DFT results

| Compound | Symmetry | System | Theory | Strain energy per atom [meV per atom] | Uniaxial stress σ (positive in tension) [GPa] |
|---|---|---|---|---|---|
| HgCd3Te4 | R3m | +1.5% uniaxial strain along [1-100] | DFT-PBEsol | 0.966 | 0.610 |